DFT results

We ran RPBE-D3//r2SCAN+rVV10 on SiHCl3 on bare La2O3(0001) in its hexagonal polymorph (coverage 0.83 per nm², reacted: split into SiHCl2 (on La and O) and Cl (on La), 1 Si-Cl bond opened) (remark: not checked against measurements; other products may be lower) and found that its reactive adsorption energy relative to the gas-phase molecule (negative = exothermic) is -2.02 eV.
We ran RPBE on H2O2 on the bare aluminum (111) surface (coverage 0.91 per nm², reacted: split into OH2 (on Al) and O (on Al), 1 O-O and 1 O-H bonds opened and 1 O-H bond formed) (remark: the same calculation in r2SCAN+rVV10 missed its lab check) and found that its reactive adsorption energy relative to the gas-phase molecule (negative = exothermic) is -5.32 eV.
We ran rev-vdW-DF2//r2SCAN+rVV10 on the F2/GaAs(110) adsorption system with a bare substrate (coverage 0.74 per nm², reacted: split into F (on As) and F (on Ga), 1 F-F bond opened) (remark: the same calculation in r2SCAN+rVV10 missed its lab check) and found that its reactive adsorption energy relative to the gas-phase molecule (negative = exothermic) is -5.94 eV.
When O3 on the bare niobium (110) surface (coverage 0.81 per nm², reacted: split into 3 × O (on Nb), 2 O-O bonds opened) is calculated with vdW-DF2 (remark: the same calculation in r2SCAN+rVV10 missed its lab check), the reactive adsorption energy relative to the gas-phase molecule (negative = exothermic) is -16.30 eV.
We ran RPBE-D3//r2SCAN+rVV10 on SiHMe3 adsorbed on hydroxylated rutile SnO2(110), with 4.7 terminal OH and 4.7 bridging OH per nm² (coverage 0.78 per nm², reacted: split into SiC3H9 (on O) and OH (with O from the surface, unbound), 1 Si-H bond opened) (remark: not checked against measurements; electrons probably enter the slab's conduction band, so it's sensitive to the cell and method; depends on the slab's thickness; other products may be lower) and found that its reactive adsorption energy relative to the gas-phase molecule (negative = exothermic) is -1.15 eV.
When PCl3 on clean monoclinic HfO2(-111) (coverage 0.76 per nm², reacted: split into PCl2 (on Hf and O) and Cl (on Hf), 1 P-Cl bond opened) is calculated with ωB97M-V//r2SCAN+rVV10 (remark: not checked against measurements; other products may be lower), the reactive adsorption energy relative to the gas-phase molecule (negative = exothermic) is -3.28 eV.
We ran HSE06-D3//r2SCAN+rVV10 on AlEt3 adsorbed on hydroxylated wurtzite ZnO(0001), with 5.6 bridging OH per nm² (coverage 0.92 per nm², reacted: split into AlC4H10 (on O) and C2H5 (on Zn), 1 Al-C bond opened) (remark: not checked against measurements; the slab has an unscreened polarization field; counts from the monomer, though the vapour can be largely dimers; other products may be lower) and found that its reactive adsorption energy relative to the gas-phase molecule (negative = exothermic) is -3.67 eV.
When hexafluoroacetylacetone (enol) adsorbed on Si(100)-(2×1), with one NH2 and one H on each dimer, and every NH2 on the same side of the row (coverage 0.85 per nm², reacted: 1 of its O on 1 Si, 1 of its C on 1 Si, inserted into a surface bond, and in the surface 1 Si-Si bond opened) is calculated with rev-vdW-DF2//r2SCAN+rVV10 (remark: not checked against measurements; other products may be lower), the reactive adsorption energy relative to the gas-phase molecule (negative = exothermic) is -1.40 eV.
We ran r2SCAN+rVV10 on NF3 on free-standing monolayer MoS2 with 1/16 of the top-layer S atoms removed (coverage 0.72 per nm², reacted: split into NF2 (unbound) and F (on Mo), 1 F-N bond opened) (remark: not checked against measurements; other products may be lower) and found that its reactive adsorption energy relative to the gas-phase molecule (negative = exothermic) is -2.09 eV.
When the W(CO)6/AlN(10-10) adsorption system with a bare substrate (coverage 1.08 per nm², reacted: split into WC6O5 (on Al and N) and O (on Al), 1 C-O bond opened) is calculated with HSE06-D3//r2SCAN+rVV10 (remark: not checked against measurements; other products may be lower), the reactive adsorption energy relative to the gas-phase molecule (negative = exothermic) is -6.31 eV.
We ran ωB97M-V//r2SCAN+rVV10 on SiH2Cl2 on the clean diamond(100)-(2×1) surface with symmetric dimers (coverage 0.99 per nm², reacted: split into SiHCl2 (on C) and H (on C), 1 Si-H bond opened) (remark: the same calculation in r2SCAN+rVV10 missed its lab check; other products may be lower) and found that its reactive adsorption energy relative to the gas-phase molecule (negative = exothermic) is -4.30 eV.
We ran HSE06-D3//r2SCAN+rVV10 on MgCp2 adsorbed on bare rutile TiO2(110) (coverage 0.87 per nm², reacted: split into MgC5H5 (on O) and C5H5 (on Ti), 5 Mg-C bonds opened) (remark: not checked against measurements; depends on the slab's thickness; other products may be lower) and found that its reactive adsorption energy relative to the gas-phase molecule (negative = exothermic) is -2.25 eV.
We ran ωB97M-V//r2SCAN+rVV10 on SiF4(ads) on bare β-phase Si3N4(0001) (coverage 0.67 per nm², reacted: split into SiF3 (on N and Si) and F (on Si), 1 Si-F bond opened) (remark: not checked against measurements; the surface is metastable, as it has a lower form; other products may be lower) and found that its reactive adsorption energy relative to the gas-phase molecule (negative = exothermic) is -4.14 eV.
When F2 on the bare palladium (111) surface (coverage 0.95 per nm², reacted: split into 2 × F (on Pd), 1 F-F bond opened) is calculated with rev-vdW-DF2 (remark: the same calculation in r2SCAN+rVV10 missed its lab check), the reactive adsorption energy relative to the gas-phase molecule (negative = exothermic) is -4.33 eV.
We ran HSE06-D3//r2SCAN+rVV10 on SiH2Cl2 adsorbed on fluorinated monoclinic ZrO2(001), with 7.5 bridging F per nm² (coverage 0.93 per nm², reacted: split into SiH2Cl (on O and Zr) and Cl (on Zr), 1 Si-Cl bond opened) (remark: not checked against measurements; other products may be lower) and found that its reactive adsorption energy relative to the gas-phase molecule (negative = exothermic) is -1.91 eV.
We ran ωB97M-V//r2SCAN+rVV10 on MoO2Cl2 adsorbed on bare tetragonal SrTiO3(001), TiO2-ended (coverage 0.83 per nm², reacted: split into MoO2 (on O and Ti) and 2 × Cl (on Ti), 2 Mo-Cl bonds opened) (remark: not checked against measurements; the real surface's reconstruction is left out; other products may be lower) and found that its reactive adsorption energy relative to the gas-phase molecule (negative = exothermic) is -3.44 eV.
We ran HSE06-D3//r2SCAN+rVV10 on aniline adsorbed on chlorinated α-Al2O3(0001), with 5.1 terminal Cl and 5.1 bridging OH per nm² (coverage 0.73 per nm², reacted: C6H8N (with H from the surface, unbound)) (remark: not checked against measurements; other products may be lower) and found that its reactive adsorption energy relative to the gas-phase molecule (negative = exothermic) is -1.77 eV.
We ran RPBE-D3//r2SCAN+rVV10 on PH3/Cl-covered GaN(0001), 3 Cl per 4 top Ga (coverage 0.95 per nm², reacted: its P on 1 Ga, Cl came loose from the slab, and in the surface 6 Ga-Cl bonds opened and 2 Ga-Cl bonds formed) (remark: not checked against measurements; the slab has an unscreened polarization field; other products may be lower) and found that its reactive adsorption energy relative to the gas-phase molecule (negative = exothermic) is -0.49 eV.
When InMe3 adsorbed on bare Re(0001) (coverage 0.95 per nm², reacted: split into InCH3 (on Re) and 2 × CH3 (on Re), 2 In-C bonds opened) is calculated with vdW-DF2 (remark: the same calculation in r2SCAN+rVV10 missed its lab check), the reactive adsorption energy relative to the gas-phase molecule (negative = exothermic) is -1.99 eV.
We ran rev-vdW-DF2//r2SCAN+rVV10 on Hf(NMe2)4 adsorbed on bare rutile GeO2(110) (coverage 0.93 per nm², reacted: split into HfC6H18N3 (on Ge and O) and C2H6N (on Ge), 1 Hf-N bond opened) (remark: not checked against measurements; depends on the slab's thickness; other products may be lower) and found that its reactive adsorption energy relative to the gas-phase molecule (negative = exothermic) is -3.95 eV.
We ran rev-vdW-DF2//r2SCAN+rVV10 on SiH3(NiPr2) adsorbed on the chlorine-terminated Si0.5Ge0.5(100) surface with a (2×1) dimer reconstruction and a single Cl on each dimer atom (coverage 0.82 per nm², reacted: split into SiC6H16NCl (with Cl from the surface, unbound) and H (on Ge), 1 Si-H bond opened) (remark: not checked against measurements; one random arrangement of the alloy; other products may be lower) and found that its reactive adsorption energy relative to the gas-phase molecule (negative = exothermic) is -0.91 eV.
When (3,3-dimethyl-1-butyne)dicobalt hexacarbonyl on the bare Pt(111) surface (coverage 0.94 per nm², reacted: split into Co2C12H9O6 (on Pt) and H (on Pt), 2 Co-C and 1 C-H bonds opened) is calculated with vdW-DF2 (remark: the same calculation in r2SCAN+rVV10 missed its lab check; other products may be lower), the reactive adsorption energy relative to the gas-phase molecule (negative = exothermic) is -2.74 eV.
We ran RPBE-D3//r2SCAN+rVV10 on SiH(NMe2)3 adsorbed on bare bixbyite In2O3(111) (coverage 0.56 per nm², reacted: split into SiC6H18N3 (on In and O) and H (on O), 1 Si-H bond opened) (remark: not checked against measurements; electrons probably enter the slab's conduction band, so it's sensitive to the cell and method; other products may be lower) and found that its reactive adsorption energy relative to the gas-phase molecule (negative = exothermic) is -3.62 eV.
We ran r2SCAN+rVV10 on WCl5 adsorbed on bare β-Ga2O3(010) (coverage 0.73 per nm², reacted: split into WCl4 (on Ga and O) and Cl (on Ga), 1 W-Cl bond opened) (remark: not checked against measurements; the surface is metastable, as it has a lower form; other products may be lower) and found that its reactive adsorption energy relative to the gas-phase molecule (negative = exothermic) is -5.15 eV.